r2SCAN run on CsK2ScP2O8 [P-3m1, No. 164] finished: εs = 9.3